Calculations on the (010) surface of Ir5Pt in Cmmm (11.6 Å film) with r²SCAN+SOC (remark: doubtful: it includes the strain energy of another functional's geometry) yield a surface energy of 3.25 J/m².
With MACE-MPA-0 (machine-learned potential), we obtain for the HfNiGe₂ (100) surface in Pmn2₁, no. 31 (5.8 Å thick film) a surface energy of 1.29 J/m².
Calculations on the ScHfSn (100) surface in P4/nmm, no. 129 (8.4 Å thick film) with rev-vdW-DF2 (remark: doubtful: it includes the strain energy of another functional's geometry) yield a surface energy of 1.67 J/m².
Calculations on the Y₃AsS₂ (112̄0) surface in P3̄m1, no. 164 (7.9 Å thick film) with r2SCAN meta-GGA yield a surface energy of 1.25 J/m².
With PET-OMAD-S (machine-learned potential), we obtain for the (111) surface of L12 TaRh3 in Pm-3m (17.8 Å film) a surface energy of 2.36 J/m².
With HSE12s, we obtain for the PtCoGe (112̄0) surface in P3m1, no. 156 (4.0 Å thick film) (remark: doubtful: it includes the strain energy of another functional's geometry) a surface energy of 0.45 J/m².
Calculations on the Ta₃Au (110) surface in P4/mmm, no. 123 (9.5 Å thick film) with PET-MAD-S 1.6 (machine-learned potential) yield a surface energy of 2.22 J/m².
With MACE-MPA-0 (machine-learned potential), we obtain for the Ag₃Cu₄ (100) surface in I4/mmm, no. 139 (5.7 Å thick film) a surface energy of 1.09 J/m².
With SevenNet-l3i5 (machine-learned potential), we obtain for the (0001) surface of Pt2Te in P63/mmc (13.0 Å film) a surface energy of 1.83 J/m².
With DFT (PBEsol), we obtain for the IrB (100) surface in P4/nmm, no. 129 (12.8 Å thick film) a surface energy of 2.64 J/m².
With r²SCAN+D3(BJ), we obtain for the K₃Cl₂I (112̄0) surface in P3̄m1, no. 164 (11.4 Å thick film) a surface energy of 0.31 J/m².
Calculations on the (101) surface of Ti4Ru5Ge in P4/mmm (9.0 Å film) with rev-vdW-DF2 (remark: doubtful: it includes the strain energy of another functional's geometry) yield a surface energy of 3.00 J/m².